DFT results

orthorhombic HfSnO₄ (Pmma, no. 51) (-1.5% (100) biaxial strain) was studied in DFT-r2SCAN, where its electron effective mass equals 0.75 m_e.
Within vdW-DF, orthorhombic MgMnTe₂ (Pmn2₁, no. 31) (remark: not the ground state; doubtful: it includes the strain energy of another functional's geometry) is found to have a formation energy of -0.6 eV/atom.
L10 CoPd (+1% (001) biaxial strain) was studied in DFT-PBEsol, where its lattice constant a equals 2.655 Å, its lattice constant c equals 3.648 Å, its density equals 10.68 g/cm³, its mean distance to the nearest neighbour equals 2.618 Å, its shortest distance from Pd to its first shell of neighbours equals 2.618 Å and its longest distance from Pd to its first shell of neighbours equals 2.655 Å.
Within PW91, hexagonal lutetium oxide (remark: doubtful: it includes the strain energy of another functional's geometry) is found to have an energy relative to the Ia-3 structure of 93.43 meV/atom.
A nanosheet of WSeTe (uniaxial Δa/a0 = +2.25%, with a the shortest lattice vector) was studied in DFT-PBEsol, where its mean distance to the nearest neighbour equals 2.589 Å, its height between the outermost atoms equals 3.466 Å, its shortest distance from Se to its first shell of neighbours equals 2.534 Å, its longest distance from Se to its first shell of neighbours equals 2.550 Å and its transverse strain in the plane equals -0.383 %.
Within PET-OMat-S (machine-learned potential), S (Pbam) (remark: doubtful: it includes the strain energy of another functional's geometry) is found to have an energy relative to the P3221 structure of 301.3 meV/atom.
ε-iron (+1.5% (0001) biaxial strain) was studied in DFT-PBEsol (remark: without LO-TO splitting), where its highest zone-center phonon equals 342 cm-1.
cubic barium aluminum tantalate (Fm3̄m, no. 225) was studied in RPBE, where its lowest optical phonon at the zone centre (negative if imaginary) equals 128.5 cm⁻¹, its mean electronic relative permittivity equals 4.609, its long-wavelength refractive index (mean over directions) equals 2.147 and its birefringence (extraordinary less ordinary index) equals 0.000.